Calculations on the band of the bend of OH bonded to Hf and Si (one mode per cell) at the reacting site after the step O-HfBr3* + H2O → O-HfBr2(OH)* + HBr (earlier: HfBr4 binds at O-H and loses Br as HBr) on alpha-cristobalite SiO₂ (101) surface carrying 4.9 × 10¹⁴ single silanols/cm² (1.6 nm² cell) with DFT-PBEsol (remark: not checked against measurements; the product may have lower forms) yield an infrared intensity (per cell, field normal to the surface) of 99 km/mol.